{"compound": "orthorhombic Ho₂ZnS₄", "space_group": "Pnma, no. 62", "method": "r²SCAN", "single-axis rms displacement u_rms (Ho, 298 K) [Å]": 0.094, "single-axis rms displacement u_rms (Zn, 298 K) [Å]": 0.111, "single-axis rms displacement u_rms (S, 298 K) [Å]": 0.096}